First-principles data

## Ag₂CaS₄Sn (space group #121)
MACE-MPA-0+D3(BJ) (machine-learned potential) results
remark: doubtful: it relaxed to a cell whose proportions differ from the given one's by over 8%
ΔHf: -0.75 eV per atom

## As₂In₅N₂Sb (space group #160)
r²SCAN results
ΔHf: 0.03 eV per atom

## Cu₅NiPt (space group #1)
r²SCAN+rVV10 results
remark: doubtful: it includes the strain energy of another functional's geometry
ΔHf: -0.06 eV per atom

## CdSe₃TeZn₃ (space group #156)
PBEsol results
ΔHf: -0.53 eV per atom